Simulation summary

Within DFT-HSE06, Mg2GaSbO6 (No. 146) is found to have a ΔE_f of -2.13 eV/atom.
Na2HgSnS4 (sodium mercury tin sulfide) (No. 82) was studied in DFT-r2SCAN, where its ΔE_f equals -0.80 eV/atom.